First-principles data

With LAK on r²SCAN geometries, we obtain for a Zn atom (bonded to 4 O at 1.94 to 2.05 Å) (the higher in coupling of 2 such) in indium zinc oxide (amorphous, 1 In per 3 Zn) (pristine structure from quench run 5) (remark: such values missed their lab check; a learned potential made the glass) a zinc-67 quadrupolar coupling C_Q of 15.4 MHz. With HSE06 on r²SCAN geometries, we obtain for a Zn atom (bonded to 4 O; to 5 O without the defect; 2.50 Å from the defect) at an O vacancy holding one H (charge -1; as H on metal; the missing O was bonded to 1 Ga and 3 Zn; nearest metals Ga at 1.8 Å, Zn at 1.9 Å, Zn at 2.5 Å, Zn at 2.9 Å and Zn at 3.3 Å) in In-Ga-Zn oxide (amorphous, 2:1:3 metal atomic ratio) (remark: such values missed their lab check; a learned potential made the glass; it may ionize in a larger cell; metals trap two of the electrons, and in HSE06 such forms are almost never as stable as charge +1) a zinc-67 quadrupolar coupling C_Q of -17.4 MHz. With HSE06 on r²SCAN geometries, we obtain for a Zn atom (bonded to 5 O; 2.90 Å from the defect) at an O vacancy holding two H (charge 0; as two H on metals; the missing O was bonded to 2 Ga and 1 Zn; nearest metals Ga at 1.7 Å, Ga at 1.9 Å, Zn at 2.0 Å, Zn at 3.0 Å and Ga at 3.1 Å) in gallium zinc oxide (amorphous, 2 Ga per 1 Zn) (remark: such values missed their lab check; a learned potential made the glass) a zinc-67 quadrupolar coupling C_Q of -10.6 MHz. Calculations on a Zn atom (with a share of the trapped electrons; neighbours O at 1.98 and 1.99 Å; nearest metal Zn at 2.36 Å; 1.65 Å from the defect) at an O vacancy (charge 0; the missing O was bonded to 1 In and 3 Zn; nearest metals Zn at 1.6 Å, Zn at 2.1 Å, Zn at 2.3 Å, In at 2.6 Å and Zn at 3.3 Å) in indium zinc oxide (amorphous, 1 In per 5 Zn) with HSE06 on r²SCAN geometries (remark: such values missed their lab check; a learned potential made the glass) yield a zinc-67 quadrupolar coupling C_Q of 40.8 MHz and a quadrupolar asymmetry of 0.71. With r2SCAN, we obtain for a Zn atom (bonded to 4 O; to 5 O without the defect; 3.11 Å from the defect) at interstitial H (charge -1; as a hydroxyl; nearest metals Ga at 2.3 Å, Zn at 2.4 Å, In at 2.9 Å, Zn at 3.1 Å and In at 3.3 Å) in In-Ga-Zn oxide (amorphous, 2:1:2 metal atomic ratio) (remark: such values missed their lab check; a learned potential made the glass; the structure isn't a minimum in HSE06; metals trap two of the electrons, and in HSE06 such forms are almost never as stable as charge +1; includes a lasting rearrangement of the glass) a zinc-67 quadrupolar coupling C_Q of 21.0 MHz and a quadrupolar asymmetry of 0.65. Calculations on a Zn atom (bonded to 4 O; 2.85 Å from the defect) at an O vacancy (charge 0; the missing O was bonded to 1 In and 2 Zn; nearest metals Zn at 1.6 Å, Zn at 1.7 Å, In at 1.8 Å, Zn at 2.8 Å and In at 3.0 Å) in amorphous In-Ga-Zn oxide (In:Ga:Zn = 1:1:4) with HSE06 on r²SCAN geometries (remark: such values missed their lab check; a learned potential made the glass) yield a zinc-67 quadrupolar coupling C_Q of -16.0 MHz. With r²SCAN with semicore states, we obtain for a Zn atom (bonded to 4 O at 1.94 to 2.03 Å) in indium zinc oxide (amorphous, 1 In per 2 Zn) (pristine structure from quench run 6) (remark: such values missed their lab check; a learned potential made the glass) a zinc-67 quadrupolar coupling C_Q of 16.3 MHz. With LAK on r²SCAN geometries, we obtain for a Zn atom (bonded to 4 O; 2.73 Å from the defect) at interstitial H (charge -1; as H on metal; nearest metals Zn at 1.6 Å, Zn at 2.2 Å, Zn at 2.7 Å, In at 2.8 Å and Zn at 3.0 Å) in amorphous In-Zn oxide (In:Zn = 2:1) (remark: such values missed their lab check; a learned potential made the glass; usually not the lowest form at this charge; includes a lasting rearrangement of the glass) a zinc-67 quadrupolar coupling C_Q of 22.1 MHz. Calculations on a Zn atom (bonded to 4 O; 3.91 Å from the defect) at interstitial H (charge +1; as a hydroxyl; nearest metals Zn at 2.3 Å, Zn at 2.4 Å, Zn at 2.4 Å, Ga at 2.6 Å and Zn at 3.1 Å) in gallium zinc oxide (amorphous, 1 Ga per 5 Zn) with HSE06 on r²SCAN geometries (remark: such values missed their lab check; a learned potential made the glass; includes a lasting rearrangement of the glass) yield a zinc-67 quadrupolar coupling C_Q of -38.3 MHz. Calculations on a Zn atom (bonded to 3 O; to 4 O without the defect; 1.84 Å from the defect) at an O vacancy with one H 3.9 Å away (charge -1; as H on metal; the missing O was bonded to 3 Ga; the metals nearest to the vacant site are Ga at 1.3 Å, Ga at 1.5 Å, Zn at 1.8 Å, Zn at 3.2 Å and Zn at 3.3 Å) in gallium zinc oxide (amorphous, 1 Ga per 1 Zn) with r2SCAN (remark: such values missed their lab check; a learned potential made the glass; metals trap two of the electrons) yield a zinc-67 quadrupolar coupling C_Q of 22.3 MHz and a quadrupolar asymmetry of 0.23. With r2SCAN, we obtain for a Zn atom (bonded to 5 O; 3.76 Å from the defect) at an O vacancy holding one H (charge -1; as H on metal; the missing O was bonded to 1 Ga and 3 Zn; nearest metals Zn at 1.8 Å, Zn at 1.9 Å, Ga at 2.3 Å, Zn at 2.4 Å and Zn at 3.3 Å) in gallium zinc oxide (amorphous, 1 Ga per 2 Zn) (remark: such values missed their lab check; a learned potential made the glass; metals trap two of the electrons, and in HSE06 such forms are almost never as stable as charge +1; includes a lasting rearrangement of the glass) a zinc-67 quadrupolar coupling C_Q of -12.0 MHz and a quadrupolar asymmetry of 0.54. Calculations on a Zn atom (bonded to 5 O and 1 H; to 5 O without the defect; 1.86 Å from the defect) at interstitial H (charge -1; as H on metal; nearest metals Zn at 1.6 Å, Zn at 1.9 Å, In at 2.0 Å, Zn at 2.2 Å and In at 3.4 Å) in amorphous In-Ga-Zn oxide (In:Ga:Zn = 5:1:6) with HSE06 on r²SCAN geometries (remark: such values missed their lab check; a learned potential made the glass; usually not the lowest form at this charge) yield a zinc-67 quadrupolar coupling C_Q of 13.1 MHz. With HSE06 on r²SCAN geometries, we obtain for a Zn atom (bonded to 5 O; 3.80 Å from the defect) at an O vacancy with one H 2.8 Å away (charge -1; as H on metal; the missing O was bonded to 4 In; the metals nearest to the vacant site are In at 1.7 Å, In at 2.0 Å, In at 2.2 Å, In at 2.4 Å and Ga at 3.4 Å) in In-Ga-Zn oxide (amorphous, 3:2:1 metal atomic ratio) (remark: such values missed their lab check; a learned potential made the glass; it may ionize in a larger cell; metals trap two of the electrons, and in HSE06 such forms are almost never as stable as charge +1) a zinc-67 quadrupolar coupling C_Q of 16.5 MHz. With LAK on r²SCAN geometries, we obtain for a Zn atom (bonded to 4 O; 3.35 Å from the defect) at an O vacancy holding one H (charge -1; as H on metal; the missing O was bonded to 1 In, 1 Ga and 2 Zn; nearest metals Zn at 1.3 Å, Ga at 1.9 Å, Zn at 1.9 Å, In at 2.6 Å and Ga at 3.2 Å) in amorphous InGaZnO₄ generated with a cooling rate of 3 K/ps (remark: such values missed their lab check; a learned potential made the glass; it may ionize in a larger cell; metals trap two of the electrons, and in HSE06 such forms are almost never as stable as charge +1) a zinc-67 quadrupolar coupling C_Q of 25.8 MHz. With r2SCAN, we obtain for a Zn atom (bonded to 4 O; 3.39 Å from the defect) at interstitial H (charge -1; as H on metal; nearest metals In at 1.8 Å, Ga at 2.2 Å, Ga at 2.5 Å, Ga at 2.7 Å and In at 2.8 Å) in In-Ga-Zn oxide (amorphous, 1:4:1 metal atomic ratio) (remark: such values missed their lab check; a learned potential made the glass; usually not the lowest form at this charge; includes a lasting rearrangement of the glass) a zinc-67 quadrupolar coupling C_Q of 34.6 MHz and a quadrupolar asymmetry of 0.40. Calculations on a Zn atom (bonded to 5 O at 1.97 to 2.26 Å) in In-Ga-Zn oxide (amorphous, 1:1:2 metal atomic ratio) (pristine structure from quench run 8) with r²SCAN with semicore states (remark: such values missed their lab check; a learned potential made the glass) yield a zinc-67 quadrupolar coupling C_Q of 28.6 MHz.